Calculated properties

We ran DFT (r2SCAN) on the (10-11) surface of LaGeSbO<sub>6</sub> (P312) and found that its surface energy σ is 1.08 J m-2.
We ran DFT (r2SCAN) on KAg3In2 (Cmcm) and found that its intrinsic (phonon-limited) resistivity along the easy transport direction at room temperature is 18.84 uOhm cm.